First-principles data

RPBE//rev-vdW-DF2 gives the reaction Mo(N(CH3)2)4(NH2)* + H* → Mo(N(CH3)2)3(NH2)* + HN(CH3)2* on Mo/N-terminated β-Mo2N(001) a ΔE‡ from the separately adsorbed reactants of 1.03 eV.
RPBE//rev-vdW-DF2 predicts that the reaction HfI4* + Si* → HfI3* + SiI* on Si-terminated HfSi(210) (axes b < c < a) has a ΔE‡ from the separately adsorbed reactants of 0.69 eV.
optB88-vdW//rev-vdW-DF2 predicts that cyclo[CCCH$_2$CH$_2$CH(O)CCH$_2$CH](ads) + O(ads) → cyclo[CCCH$_2$CH$_2$CH(O)CCHCH](ads) + OH(ads) on Ir(100) (remark: the same calculation in rev-vdW-DF2 missed its lab check) has a ΔE‡ from the separately adsorbed reactants of 1.13 eV.
rev-vdW-DF2 predicts that the surface reaction Ni(tmeda)Cl$_2$(a) + AlH$_3$(a) → Ni(tmeda)Cl(a) + AlH$_3$Cl(a) on a slab of Al-terminated NiAl(100) (tmeda: tetramethylethylenediamine) (remark: this method missed its lab check) has a ΔE‡ from the separately adsorbed reactants of 0.54 eV.
rev-vdW-DF2 gives the reaction Mo((CH3)3CN)2(N(CH3)2)2* + H* → Mo((CH3)3CN)2(N(CH3)2)* + HN(CH3)2* on Si-terminated hexagonal MoSi2(10-11) (remark: this method missed its lab check; a much lower path may exist; only an estimate, as no saddle converged) a ΔE‡ from the separately adsorbed reactants of 1.58 eV.
RPBE//rev-vdW-DF2 predicts that the reaction H2* + I* → HI* + H* on Sc/Si-terminated ScSi(010) (axes c < a < b) has a ΔE‡ from the separately adsorbed reactants of 2.02 eV.
rev-vdW-DF2 predicts that the reaction Rh(acac)(cod)* + O* → Rh(cyclo[CCH2CH2CHCHCH2CH2CH])(acac)* + OH* on Rh(211) precovered with 7.9 O per nm² (1.78 nm² cell, acac: acetylacetonate, cod: 1,5-cyclooctadiene) (remark: this method missed its lab check on clean surfaces' barriers; the surface itself rearranges; the layer rearranges into a higher form than its reference, and a lower one may exist; the barrier may be too high, as the path starts above the reactants' lowest state) has a ΔE‡ from the separately adsorbed reactants of 2.07 eV.
rev-vdW-DF2 predicts that Ni(acac)2(ads) + O(ads) → Ni(acac)(ads) + CH$_3$C(O)$_2$CHC(CH$_3$)O(ads) on Ni(111) (acac: acetylacetonate) (remark: this method missed its lab check) has a ΔE‡ from the separately adsorbed reactants of 1.83 eV.
rev-vdW-DF2 gives CH$_2$CHCH* + O* -> CH$_2$CHC* + OH* on Pt (111) (remark: this method missed its lab check) a ΔE‡ from the separately adsorbed reactants of 1.35 eV.
r2SCAN+rVV10//rev-vdW-DF2 gives the reaction Hf(MeCp)2(NH2)* + H* → Hf(MeCp)(NH2)* + MeCpH* on Hf/N-terminated HfN(100) (MeCpH: 1-methylcyclopentadiene) (remark: the same calculation in rev-vdW-DF2 missed its lab check; the saddle is only one stage's, and another may be higher; DFT didn't follow the whole path) a ΔE‡ from the separately adsorbed reactants of 1.46 eV.
rev-vdW-DF2 gives the reaction Ti(N(CH3)2)2(NH)Cl2* + H* → Ti(N(CH3)2)2(NH)Cl* + HCl* on N/Ti-terminated TiN(100) (remark: this method missed its lab check; the path's real top is probably higher; only an estimate, as no saddle converged; a reactant or product has no intact minimum) a ΔE‡ from the separately adsorbed reactants of 2.04 eV.
RPBE//rev-vdW-DF2 predicts that the reaction Al(C2H5)2* + CuCl* → Al(C2H5)2Cl* + Cu* on Al/Cu-terminated θ-CuAl2(101) (remark: the saddle is only one stage's, and another may be higher; DFT didn't follow the whole path) has a ΔE‡ from the separately adsorbed reactants of 0.08 eV.
rev-vdW-DF2 gives the elementary step Ti(CH$_3$)Cl$_3$(ads) + SiI$_3$(ads) → Ti(CH$_3$)Cl$_2$(ads) + SiClI$_3$(ads) on Si-terminated C49 TiSi$_2$(021) (a < c < b axis setting) (remark: this method missed its lab check; an adsorbed state has a lower form, perhaps behind a barrier; the surface itself rearranges; an adsorbate has partly split; DFT didn't follow the whole path) a ΔE‡ from the separately adsorbed reactants of 0.69 eV.
rev-vdW-DF2 gives the Langmuir–Hinshelwood step Al(CH$_3$)$_3$F* + WOF$_3$* → Al(CH$_3$)$_2$F* + WO(CH$_3$)F$_3$* on W(110) (remark: this method missed its lab check; a pose with a barely broken bond is lower; a lower path, on which other bonds change too, may exist; further bonds break past the saddle) a ΔE‡ from the separately adsorbed reactants of 1.48 eV.
optB88-vdW//rev-vdW-DF2 predicts that the reaction Si3H8* + Cl* → SiH3SiH2SiH2* + HCl* on Co/Si-terminated CoSi(100) precovered with 8.5 Cl per nm² (1.17 nm² cell) (remark: the same calculation in rev-vdW-DF2 missed its lab check on clean surfaces' barriers; the surface itself rearranges; it may split as it lands; the layer rearranges into a higher form than its reference, and a lower one may exist; the barrier may be too high, as the path starts above the reactants' lowest state) has a ΔE‡ from the separately adsorbed reactants of 2.25 eV.
RPBE//rev-vdW-DF2 predicts that the reaction MoCp2Cl2* + O* → MoCpCl2* + cyclo[CH(O)CHCHCHCH]* on Mo(110) precovered with 9.1 O per nm² (1.75 nm² surface supercell) (remark: the barrier may be far too high, as the path may not begin at the reactant's lowest pose; only an estimate, as no saddle converged) has a ΔE‡ from the separately adsorbed reactants of 1.84 eV.
rev-vdW-DF2 gives the reaction Cu(iPr-amd)* + H* → Cu* + HiPr-amd* on Al/Cu-terminated η2-CuAl(001) (axes b < c < a) (HiPr-amd: N,N'-diisopropylacetamidine, iPr-amd: N,N'-diisopropylacetamidinate) (remark: this method missed its lab check) a ΔE‡ from the separately adsorbed reactants of 1.36 eV.
r2SCAN+rVV10//rev-vdW-DF2 gives the ZrHF$_3$* + H* → ZrF$_3$* + H$_2$* step on Al-terminated ZrAl$_3$(110) with the D0₂₃ structure (remark: the same calculation in rev-vdW-DF2 missed its lab check; the saddle is mainly another motion than the bond's breaking) a ΔE‡ from the separately adsorbed reactants of 1.47 eV.
r2SCAN+rVV10//rev-vdW-DF2 predicts that the reaction Al(CH3CH(CH2)CH3)2* + RuCl2(CO)3* → Al(CH3CH(CH2)CH3)2Cl* + RuCl(CO)3* on Al/Ru-terminated RuAl(110) (remark: the same calculation in rev-vdW-DF2 missed its lab check; the saddle has no imaginary mode on a rigid slab; the slab's lower magnetic state isn't used) has a ΔE‡ from the separately adsorbed reactants of 0.22 eV.
optB88-vdW//rev-vdW-DF2 predicts that the reaction CH3CH2OH* + F* → CH3CH2O* + HF* on Ru(0001) precovered with 11.8 F per nm² (1.02 nm² cell) (remark: the same calculation in rev-vdW-DF2 missed its lab check on clean surfaces' barriers) has a ΔE‡ from the separately adsorbed reactants of 1.23 eV.
rev-vdW-DF2 gives the step Si$_2$H$_6$* + Br* → SiH$_3$SiH$_2$* + HBr* on Si-terminated Mo$_3$Si(110) at a pre-existing Br coverage of 7.4 per nm² (1.35 nm² surface supercell) (remark: this method missed its lab check on clean surfaces' barriers; the layer rearranges into a higher form than its reference, and a lower one may exist; the barrier may be too low, as DFT didn't follow the whole path) a ΔE‡ from the separately adsorbed reactants of 1.35 eV.
r2SCAN+rVV10//rev-vdW-DF2 gives the reaction Si2H6* + F* → SiH3SiH2* + HF* on Si-terminated IrSi(011) (axes b < a < c) precovered with 5.1 F per nm² (1.57 nm² surface supercell) (remark: the same calculation in rev-vdW-DF2 missed its lab check on clean surfaces' barriers; an adsorbed state may be short-lived; it may split as it lands; the surface itself rearranges; the layer rearranges into a higher form than its reference, and a lower one may exist; the barrier may be too high, as the path starts above the reactants' lowest state; the saddle has no imaginary mode on a rigid slab; DFT didn't follow the whole path) a ΔE‡ from the separately adsorbed reactants of 0.65 eV.
r2SCAN+rVV10//rev-vdW-DF2 gives the reaction Ni(tmeda)Cl2* + Al* → Ni(tmeda)Cl* + AlCl* on Al-terminated Ni2Al3(10-11) (tmeda: tetramethylethylenediamine) (remark: the same calculation in rev-vdW-DF2 missed its lab check; the barrier may be too low, as DFT didn't follow the whole path) a ΔE‡ from the separately adsorbed reactants of 0.73 eV.
r2SCAN+rVV10//rev-vdW-DF2 predicts that the reaction of adsorbed Rh(CH$_2$CHCH$_2$)(CO)$_2$ with adsorbed hydrogen to form adsorbed Rh(CO)$_2$ and adsorbed CH$_3$CHCH$_2$ on Al/Rh-terminated RhAl(110) carrying 7.9 preadsorbed H atoms per nm² (1.01 nm² surface supercell) (remark: the same calculation in rev-vdW-DF2 missed its lab check on clean surfaces' barriers; the barrier may be too low, as DFT didn't follow the whole path; DFT didn't follow the whole path) has a ΔE‡ from the separately adsorbed reactants of 0.89 eV.